Simulation summary

* SrO₂ (No. 139): DFT (r2SCAN) ρ 4.76 g/cm3, E_coh per atom 4.58 eV/atom [expt.: density = 4.71 g/cm³ (tetragonal, X-ray density)]
* UCo₂P₂ (No. 129): DFT (r2SCAN) (remark: the magnetic order is undecided) maximum atomic magnetic moment μ_max 1.91 μB, spontaneous magnetization 0.00 T, Fermi-level spin polarization magnitude 0.0 %, energy gain of the FM state over the most stable alternative spin configuration -74 meV per magnetic atom